DFT results

| formula | system | theory | remark | result |
|---|---|---|---|---|
| aqueous half-reaction [RuF3(OH)(H2O)2] + H⁺ + e⁻ ⇌ [RuF3(H2O)3] | - | PBE0-D3(BJ)/SMD//B3LYP-D4 with 12 explicit outer waters | the method's mean absolute error on like measurements is 0.19 V | standard reduction potential vs SHE 0.86 V |
| gas-phase reaction Ru(cyclo[CHCHCHCHN])(EtCp) + C6H5OH → Ru(OC6H5)(EtCp) + cyclo[CHCHCHCHNH] | second reactant: a molecular model of a phenolic hydroxyl; surface modeled: an oxidised carbon mask, or a resist | transition-state theory with Eckart tunneling on ωB97M-V//ωB97X-D3(BJ) | not checked against measurements | log10 of the reaction probability per collision (100 °C, high-pressure limit) -19.1; log10 of the reaction probability per collision (200 °C, high-pressure limit) -16.4; log10 of the reaction probability per collision (300 °C, high-pressure limit) -14.7; log10 of the reaction probability per collision (400 °C, high-pressure limit) -13.5 |
| the gas-phase dissociation InMe2(nBu) → InMe2 + nBu | - | ωB97M-V//ωB97X-D3(BJ) | not checked against measurements | bond dissociation energy at 0 K 2.58 eV |
| gaseous GeClI3⁻ | doublet, anion of: chlorotriiodogermane | ωB97X-D3(BJ) | - | lowest Hirshfeld spin population on one I atom 0.24; highest Hirshfeld spin population on one I atom 0.26 |
| ZB gallium(III) arsenide | substitutional Hf on the Ga site (Hf_Ga), charge +1, defect conc. 1E20 cm-3, w/o free-carrier scattering | HSE06 (partly with r2SCAN force constants) + T-matrix and Boltzmann transport | the same calculation in r2SCAN missed its lab check on dopants that give free carriers; the defect's scattering is probably a little low; from a small supercell, whose images affect the defect strongly | lattice thermal conductivity at 300 K (with only the defect's force-constant change) 28.1 W/(m K) |
| an O vacancy with added Cl near the interface of amorphous HfO2 on amorphous InGa3Zn2O8 | 0.7 Å into the amorphous InGa3Zn2O8 from interface 1 | HISS | one site in one model; a nearby site is lower; a lower state of another sort isn't counted; a lower structure may be missing; not checked against measurements | binding energy (positive if bound) relative to a free Cl atom (Fermi level at the VBM of amorphous InGa3Zn2O8) -0.51 eV; binding energy (positive if bound) relative to a free Cl atom (Fermi level at mid-gap of amorphous InGa3Zn2O8) 1.39 eV |
| polar orthorhombic (Pca21) Hf₀.₅Zr₀.₅O₂ with Ca on 3.12% of the cation sites and compensating vacancies on 1.56% of the O sites | (001) film, +2% biaxial strain, one Zr₁₆Hf₁₅CaO₆₃ SQS | r2SCAN+rVV10 | not checked against measurements | theoretical band gap (counting any defect levels) 3.91 eV |
| zincblende GeSi | Fe interstitial defect (Feᵢ), ordered structure, neutral charge state, 2 unpaired electrons, defect concentration 1×10²⁰ cm⁻³ | r2SCAN + T-matrix and Boltzmann transport | this method missed its lab check; leaves out scattering by the defect's spin or reorientation; the real, disordered material conducts heat much less well | lattice thermal conductivity at 300 K (with only the defect's force-constant change, as if it had no mass) 97.3 W/(m K) |
| CO adsorbed on GaN(0001), with OH on three in four of the top Ga atoms and H2O on the rest | coverage 0.95 per nm², intact | r2SCAN+rVV10 | the slab has an unscreened polarization field; the surface is metastable, as it has a lower form; at best metastable, as a reacted form is lower in r2SCAN+rVV10 | deformation energy of the surface 0.02 eV; deformation energy of the adsorbate 0.00 eV; interaction energy of the deformed adsorbate and surface -0.22 eV; nonlocal dispersion term of the adsorption energy -0.10 eV; zero-point energy change on adsorption 0.03 eV; highest harmonic wavenumber of the adsorbate 2195 cm-1 |
| reaction SiH₂Cl* → SiHCl* + H* on Ru/Si-terminated CsCl-type RuSi(110) | - | harmonic transition-state theory on RPBE//rev-vdW-DF2 | - | log10 of the forward rate constant in s⁻¹ (200 °C) 8.1; log10 of the forward rate constant in s⁻¹ (300 °C) 9.1; log10 of the forward rate constant in s⁻¹ (400 °C) 9.8; log10 of the backward rate constant in s⁻¹ (300 °C, per site at unit coverages) 10.5 |
| *CH₃NH → *CH₂NH + *H on Al₃Ti(110) (Al-terminated) | - | r2SCAN+rVV10//rev-vdW-DF2 | not checked against measurements | reaction energy (each species adsorbed separately) 0.94 eV |
| gas-phase conversion of Ga(CH₃)₃ to Ga(SiHCl₂)(CH₃)₂ via silylation by SiH₂Cl₂ with release of CH₄ | - | ωB97M-V//ωB97X-D3(BJ) | not checked against measurements | reaction enthalpy at 298 K -27.1 kJ/mol; Gibbs energy of reaction at 100 °C and 1 bar -25.5 kJ/mol; Gibbs energy of reaction at 200 °C and 1 bar -24.3 kJ/mol; Gibbs energy of reaction at 300 °C and 1 bar -23.0 kJ/mol; Gibbs energy of reaction at 400 °C and 1 bar -21.5 kJ/mol |
| reaction Al(C2H5)2(hfac)* → Al(C2H5)2* + hfac* on Al-terminated θ-CuAl2(001) | hfac: hexafluoroacetylacetonate | RPBE//rev-vdW-DF2 | this method puts whole depositions too far uphill; the surface itself rearranges | reaction energy (each species adsorbed separately) 0.25 eV |
| gas-phase ion-pair formation e⁻ + Al(CH2Ph)Cl2 → AlCl2⁻ + CH2Ph⁺ + e⁻ | - | ωB97M-V//ωB97X-D3(BJ) | not checked against measurements | thermochemical threshold energy at 0 K 7.84 eV |
| SiCl₄ on clean Rh(111) | associative (non-dissociative) adsorption at 1.01 nm⁻² | r2SCAN+rVV10 | at best metastable, as a reacted form is lower in r2SCAN+rVV10 | shortest bond from adsorbate Cl to surface Rh 2.75 Å; largest change in Si-Cl bond length on adsorption 0.012 Å |
| anation of aqueous [NbCl₅(H₂O)] by Cl⁻ to give [NbCl₆]⁻ and H₂O | - | ωB97M-V/SMD//B3LYP-D4 with 12 explicit outer waters | this method missed its lab check; the method's mean absolute error on like measurements is 1.8 log units | log10 of the binding constant at 25 °C -5.6; standard Gibbs energy of reaction at 25 °C 31.9 kJ/mol |
| amorphous Si3N4 with 4.3 NH2 and 4.3 NH per nm² | reaction [C8H17O3P]H* + MoCl5 → [C8H17O3P]MoCl4* + HCl at a full inhibitor layer of octylphosphonic acid (bound by OctPO3H2 + NH2* → PC8H18O3* + NH3; 4.3 per nm²), 1.16 nm² cell, gas at 10 Pa | transition-state theory on r2SCAN+rVV10 | not checked against measurements; a chelated product may be lower; from a constrained structure, not a true saddle; its edge-sharing tetrahedra may be unusually reactive; one patch of a glass that a learned potential made; the products lie above the transition state; the slab has a lower form; with estimated vibrations | log10 of the net rate per site in s⁻¹, ignoring competing reactions (250 °C) -18.1; log10 of the net rate per site in s⁻¹, ignoring competing reactions (400 °C) -14.5; log10 of the net rate per site in s⁻¹, ignoring competing reactions (550 °C) -12.2 |
| antipolar o-HfO₂ (Pbca) containing 12.5% Y and 6.25% Ce on a cation basis plus compensating V_O on 3.12% of the O sublattice | stress-free, Hf₂₆Y₄Ce₂O₆₂ SQS supercell, one configuration | r2SCAN+rVV10 | - | volume per cation site 34.04 Å³ |
| hydroxylated α-Al2O3(0001), with 15.3 bridging OH per nm² | reaction O-H* + SiMe3(OMe) → O-SiMe3* + MeOH (first ligand exchange), 1.37 nm² cell | rev-vdW-DF2//r2SCAN+rVV10 | r2SCAN+rVV10 missed its lab check on barriers | activation barrier (from the adsorbed state) 1.51 eV; transition-state energy (relative to the separated reactants) 0.85 eV; reverse barrier (from an intermediate) 0.16 eV; overall barrier (largest rise from any state to a later one, desorption included) 2.15 eV |
| w-CoO(0001) with a bridging OH density of 5.7 × 10¹⁴ cm⁻² (Co native oxide model) | H2O adsorbed on a full inhibitor layer of aniline (bound by aniline + OH* → C6H6N* + H2O; 3.6 per nm²), 1.40 nm² periodic slab model | transition-state theory on HSE06-D3(BJ)//r2SCAN+rVV10 | r2SCAN+rVV10 missed its lab check on layers' densities and losses; includes a rearrangement of the surface | Arrhenius activation energy of molecular desorption (250 °C) 0.82 eV; log10 of the rate constant of molecular desorption in s⁻¹ (150 °C) 7.3; log10 of the rate constant of molecular desorption in s⁻¹ (250 °C) 9.1; log10 of the rate constant of molecular desorption in s⁻¹ (350 °C) 10.4; log10 of the rate constant of molecular desorption in s⁻¹ (450 °C) 11.3 |
| a-Ga₂O₃ | O atom (bonded to 4 Ga at 1.94 to 2.30 Å), sample 1, generated by quenching, no defect introduced | r2SCAN meta-GGA | such values missed their lab check; a learned potential made the glass | quadrupole coupling C_Q of ¹⁷O -3.56 MHz; field-gradient asymmetry η 0.82 |
| the reaction 3 AlH3(N(CH3)3)(g) + Ni(CH2CHCH2)2(g) → NiAl3(s) + 3 N(CH3)3(g) + 2 CH3CHCH2(g) + 7/2 H2(g) | - | optB88-vdW//rev-vdW-DF2 | this method missed its lab check, putting depositions too far uphill | electronic reaction energy -2.71 eV; reaction free energy with each gas at 1 bar (200 °C) -5.45 eV; reaction free energy with each gas at 1 bar (300 °C) -6.02 eV; reaction free energy with each gas at 1 bar (400 °C) -6.59 eV |
| gas-phase dissociative electron attachment e⁻ + SiMe2(NEt2) → SiMe2⁻ + NEt2 | - | B2GP-PLYP-D3(BJ)//ωB97X-D3(BJ) | not checked against measurements | thermochemical threshold energy at 0 K 2.53 eV |
| wurtzite-type Al₀.₇₅Sc₀.₂₅N with zinc substituted on 8.33% and titanium on 8.33% of the cation sites | stress-free, Al₂₈Sc₁₂Ti₄Zn₄N₄₈ SQS supercell, one configuration | r2SCAN meta-GGA | the same calculation in r2SCAN+rVV10 missed its lab check | electromechanical coupling kt² 16.1 % |